Computed values

According to HSE06, the monoclinic Ni3Pt4Co2 (100) surface (space group C2/m, #12) (12.2 Å film) (remark: doubtful: it includes the strain energy of another functional's geometry) has a surface energy σ of 1.7 J/m2.
According to PBEsol, the orthorhombic PtPu2 (001) surface (space group Pnma, #62) (18.4 Å film) has a surface energy σ of 1.2 J/m2.
According to LDA, the tetragonal SnCd2GeAs4 (100) surface (space group I-42m, #121) (5.9 Å film) (remark: doubtful: it includes the strain energy of another functional's geometry) has a surface energy σ of 0.7 J/m2.
According to PBEsol, the trigonal CdSb2 (0001) surface (space group P-3m1, #164) (5.5 Å film) has a surface energy σ of 0.9 J/m2.
At the SG4 level, the rhombohedral Zn2HgCd2Se5 (11-20) surface (space group R3m, #160) (6.3 Å film) (remark: doubtful: it includes the strain energy of another functional's geometry) shows a surface energy σ of 0.3 J/m2.
At the SevenNet-0 (machine-learned potential) level, the rhombohedral Zn2Pt3Ti2 (0001) surface (space group R-3m, #166) (13.2 Å film) shows a surface energy σ of 0.7 J/m2.
According to SevenNet-0 (machine-learned potential), the tetragonal TaTiAlO6 (100) surface (space group P42nm, #102) (4.6 Å film) has a surface energy σ of 0.8 J/m2.
At the PBEsol level, the (110) surface of HfNH (space group F-43m) (5.2 Å film) shows a surface energy σ of 1.7 J/m2.
At the SevenNet-0 (machine-learned potential) level, the trigonal AgCo2 (10-10) surface (space group P-3m1, #164) (6.8 Å film) shows a surface energy σ of 1.2 J/m2.
At the PBEsol level, the hexagonal Ga3IrY2 (10-10) surface (space group P63/mmc, #194) (9.4 Å film) shows a surface energy σ of 1.3 J/m2.
At the SevenNet-0 (machine-learned potential) level, the (010) surface of Y2Cu2O5 (space group C2/m) (7.8 Å film) shows a surface energy σ of 1.0 J/m2.
At the PBEsol level, the tetragonal AlAg2 (100) surface (space group P4/nmm, #129) (7.1 Å film) shows a surface energy σ of 1.2 J/m2.